DFT results

Within r2SCAN meta-GGA, the Al_Co–Co_Al double antisite in hexagonal UCoAl<sub>4</sub> [P-62m] (charge: 0) is found to have a close anti-site pair energy of 1.04 eV.